DFT results

1. ZrHfS3Te in P3m1, -1% biaxial strain in the (0001) plane: HSE06 hybrid DFT density of states within about 0.2 eV of the Fermi level 0.189 states/eV per atom